BaMgMo₂O₈ (P3̄m1) by r2SCAN → mean electron effective mass 5.90 m_e
Mn2Fe3V(PO4)6 (R3) by HSE06 → computed least direct gap 1.79 eV
LaAtCl2 (P21/m) by r2SCAN+rVV10 → mean electron effective mass 34.00 m_e
VMoRh₂ (Cmmm) by r2SCAN → electrons per atom (filled shells, V 3d) 3.8, band centre from the Fermi level (filled shells, V 3d) -1.79 eV, electrons per atom (filled shells, Mo 4d) 5.2, band centre from the Fermi level (filled shells, Mo 4d) -2.76 eV, electrons per atom (filled shells, Rh 4d) 8.2, band centre from the Fermi level (filled shells, Rh 4d) -3.16 eV